With WC, we obtain for Cd₄S₂TeSe (space group Amm2) (remark: doubtful: it includes the strain energy of another functional's geometry) an energy relative to the Pm ordering with 46% unlike pairs of 13.78 meV per atom. With MACE-MPA-0 (machine-learned potential), we obtain for CaCd2ZnO4 (space group Pm) (Pm order with 62% unlike pairs) an energy relative to the Pm ordering with 46% unlike pairs of 3.439 meV per atom. With DFT (LDA), we obtain for Al₄AsPSb₂ (space group Fmm2) (remark: doubtful: it includes the strain energy of another functional's geometry) an energy relative to the Pm ordering with 46% unlike pairs of -0.984 meV per atom. Calculations on the magnesium cadmium zinc telluride Mg₂CdZnTe₄ (space group Pm) (Pm ordering, 62% unlike pairs) with DFT-PBEsol (remark: doubtful: it includes the strain energy of another functional's geometry) yield an energy relative to the Pm ordering with 46% unlike pairs of 1.831 meV per atom. With PBE+D3, we obtain for Hg₄SeTe₂S (space group Aem2) an energy relative to the Pm ordering with 46% unlike pairs of -0.570 meV per atom. Calculations on Cd₈Se₃Te₅ (space group Pm) (Pm ordering, 54% unlike pairs) with DFT-r2SCAN yield an energy relative to the Pm ordering with 46% unlike pairs of -2.308 meV per atom. With DFT-PBEsol, we obtain for In₈P₃As₅ (space group Pm) (Pm ordering, 54% unlike pairs) an energy relative to the Pm ordering with 46% unlike pairs of -0.599 meV per atom.